crystal; symmetry; functional; theoretical density [g/cc]; decomposition energy ΔEd (compound minus competing phases) [meV per atom]; cohesive energy [eV atom⁻¹]; DOS at the Fermi level [per eV per atom]
Ni1 V3 Zr2; P63/mmc; r2SCAN; 6.85; 27; 5.13; 0.78